First-principles data

- initially clean Mo(100) with 1.3 Cl atoms added per nm², recoil ejection of MoCl from the surface, outward-normal kick to the whole MoCl group incl. shared ligands, 9 Mo-Mo and 1 Cl-Mo bonds to the surface, Mo 2.11 Å below the highest atom, 0.79 nm² cell, 0 K, single trajectory at 8.232 eV recoil: r²SCAN molecular dynamics MoCl kinetic energy perpendicular to the surface at 15.9 fs 6.86 eV, MoCl kinetic energy perpendicular to the surface at 33.59 fs 5.11 eV, MoCl kinetic energy perpendicular to the surface at 53.54 fs 3.80 eV, MoCl kinetic energy perpendicular to the surface at 76.5 fs 2.79 eV, MoCl kinetic energy perpendicular to the surface at 101.5 fs 2.04 eV, MoCl kinetic energy perpendicular to the surface at 131 fs 1.42 eV